Formula, Space group, System, Theory, Voronoi atomic spin population ρ [electrons]
4H-SiC, P6_3mc, "Al-Al pair (Al_Si–Al_Si), 4H polytype, charge -1, spin 1/2, on the hexagonal site of Si and the hexagonal site of Si, about Cs symmetry, nucleus: Si with 4 C at 1.87 to 1.90 Å, 4.77 Å from the atom with the most spin, mean of 2 alike", r²SCAN on HSE06 geometries, 0.008